Simulation summary

- PmY<sub>2</sub>In<sub>3</sub>Te<sub>6</sub> [C2/m, #12]: r2SCAN+rVV10 nearest neighbours (Y–Te) 3.09 Å, nearest neighbours (Pm–Te) 3.14 Å, nearest neighbours (In–Te) 3.35 Å
- NaCuNpSe<sub>3</sub> [Cmcm, #63]: DFT-r2SCAN nearest neighbours (Cu–Se) 2.41 Å, nearest neighbours (Np–Se) 2.83 Å, nearest neighbours (Na–Se) 3.10 Å
- Cs<sub>2</sub>PbThS<sub>4</sub> [P2/m, #10]: r2SCAN+rVV10 nearest neighbours (Th–S) 2.76 Å, nearest neighbours (Pb–S) 2.98 Å, nearest neighbours (Cs–S) 3.42 Å
- TeSeBr [Cmcm]: r2SCAN+rVV10 nearest neighbours (Te–Se) 2.68 Å, nearest neighbours (Te–Br) 2.85 Å
- MgNiAl<sub>3</sub> [P2<sub>1</sub>/m, #11]: DFT-r2SCAN nearest neighbours (Ni–Al) 2.35 Å, nearest neighbours (Mg–Ni) 2.73 Å
- NbRh<sub>3</sub> [P6<sub>3</sub>/mmc, #194]: DFT-r2SCAN nearest neighbours (Rh–Rh) 2.70 Å, nearest neighbours (Nb–Rh) 2.73 Å
- BaAu3As [I4mm]: DFT-r2SCAN nearest neighbours (Au–As) 2.58 Å, nearest neighbours (Ba–Au) 3.50 Å
- Hf<sub>2</sub>FePdSb<sub>2</sub> [I-42d, #122]: DFT-r2SCAN nearest neighbours (Fe–Sb) 2.62 Å, nearest neighbours (Hf–Fe) 2.64 Å, nearest neighbours (Hf–Pd) 2.72 Å
- ScZr<sub>3</sub>Nb [P-1, #2]: DFT-r2SCAN nearest neighbours (Nb–Nb) 2.65 Å, nearest neighbours (Zr–Nb) 2.88 Å, nearest neighbours (Sc–Nb) 3.01 Å, nearest neighbours (Zr–Zr) 3.04 Å
- Zr<sub>3</sub>Ru [P4/mmm, #123]: DFT-r2SCAN nearest neighbours (Zr–Ru) 2.82 Å, nearest neighbours (Zr–Zr) 3.15 Å
- LaMg<sub>11</sub>Rh [C2/m, #12]: DFT-r2SCAN nearest neighbours (Mg–Rh) 2.78 Å, nearest neighbours (Mg–Mg) 2.84 Å, nearest neighbours (La–Mg) 3.55 Å
- La8MgAl2 [Immm]: DFT-r2SCAN nearest neighbours (La–La) 2.95 Å, nearest neighbours (La–Al) 3.30 Å, nearest neighbours (La–Mg) 3.47 Å
- Cs<sub>2</sub>RbHg<sub>2</sub>F<sub>7</sub> [I4/mmm, #139]: DFT-r2SCAN nearest neighbours (Hg–F) 2.25 Å, nearest neighbours (Cs–F) 2.94 Å, nearest neighbours (Rb–F) 3.14 Å
- Na2Sr3NpS6 [C2/m]: r2SCAN+rVV10 nearest neighbours (Np–S) 2.72 Å, nearest neighbours (Na–S) 2.92 Å, nearest neighbours (Sr–S) 2.92 Å
- Au2CuGa [Amm2]: DFT-r2SCAN nearest neighbours (Cu–Ga) 2.51 Å, nearest neighbours (Au–Ga) 2.71 Å
- Cs2AgInAt6 [Fm-3m]: r2SCAN+rVV10 nearest neighbours (Ag–At) 3.02 Å, nearest neighbours (In–At) 3.03 Å, nearest neighbours (Cs–At) 4.28 Å
- La<sub>3</sub>MgRh [C2/m, #12]: DFT-r2SCAN nearest neighbours (La–Rh) 2.85 Å, nearest neighbours (Mg–Mg) 2.94 Å
- C<sub>10</sub>H<sub>16</sub>Cl<sub>6</sub> [C2/c, #15]: r2SCAN+rVV10 nearest neighbours (C–H) 1.09 Å, nearest neighbours (C–Cl) 1.80 Å
- Y<sub>4</sub>Ir<sub>2</sub>Cu [R-3m, #166]: DFT-r2SCAN nearest neighbours (Y–Ir) 2.93 Å, nearest neighbours (Y–Cu) 2.97 Å
- C<sub>22</sub>H<sub>36</sub>MnN<sub>6</sub>O<sub>12</sub> [P-1, #2]: r2SCAN+rVV10 nearest neighbours (H–O) 0.97 Å, nearest neighbours (N–H) 1.05 Å, nearest neighbours (H–C) 1.09 Å, nearest neighbours (C–O) 1.24 Å, nearest neighbours (N–C) 1.33 Å, nearest neighbours (N–Mn) 2.17 Å
- CsTl<sub>2</sub>MoCl<sub>8</sub> [P2/m, #10]: r2SCAN+U+rVV10 nearest neighbours (Mo–Cl) 2.42 Å, nearest neighbours (Tl–Cl) 2.85 Å, nearest neighbours (Cs–Cl) 3.37 Å
- GdSeF [P4/nmm]: DFT-r2SCAN nearest neighbours (Gd–F) 2.50 Å, nearest neighbours (Gd–Se) 2.95 Å
- Zr<sub>4</sub>AgZn<sub>3</sub> [P4/mmm, #123]: DFT-r2SCAN nearest neighbours (Zr–Zn) 2.89 Å, nearest neighbours (Zr–Ag) 2.93 Å
- CsCmO<sub>2</sub> [P6<sub>3</sub>/mmc, #194]: DFT-r2SCAN nearest neighbours (Cm–O) 2.41 Å, nearest neighbours (Cs–O) 3.10 Å
- La2TiS5 [Pnma]: DFT-r2SCAN nearest neighbours (Ti–S) 2.43 Å, nearest neighbours (La–S) 2.87 Å
- ScIn<sub>2</sub>VO<sub>6</sub> [R3, #146]: r2SCAN+U nearest neighbours (V–O) 2.01 Å, nearest neighbours (Sc–O) 2.05 Å, nearest neighbours (In–O) 2.12 Å
- VCrPt<sub>2</sub> [P4/mmm, #123]: DFT-r2SCAN nearest neighbours (Cr–Pt) 2.72 Å, nearest neighbours (V–Pt) 2.72 Å
- Ti<sub>3</sub>MnAl<sub>3</sub>Ge<sub>2</sub> [P-62m, #189]: DFT-r2SCAN nearest neighbours (Mn–Al) 2.47 Å, nearest neighbours (Al–Ge) 2.52 Å, nearest neighbours (Ti–Mn) 2.59 Å
- TiSbPoO<sub>6</sub> [P312, #149]: DFT-r2SCAN nearest neighbours (Ti–O) 2.00 Å, nearest neighbours (Sb–O) 2.04 Å, nearest neighbours (Po–O) 2.29 Å
- Ca2LaZn6 [P6/mmm]: DFT-r2SCAN nearest neighbours (Zn–Zn) 2.51 Å, nearest neighbours (Ca–Zn) 3.21 Å, nearest neighbours (La–Zn) 3.24 Å
- Cs<sub>3</sub>AcNp<sub>2</sub>O<sub>9</sub> [P-3m1, #164]: DFT-r2SCAN nearest neighbours (Np–O) 2.02 Å, nearest neighbours (Ac–O) 2.52 Å, nearest neighbours (Cs–O) 3.12 Å
- Lu(SeO3)Cl [Pnma]: DFT-r2SCAN nearest neighbours (Se–O) 1.67 Å, nearest neighbours (Lu–O) 2.15 Å, nearest neighbours (Lu–Cl) 2.67 Å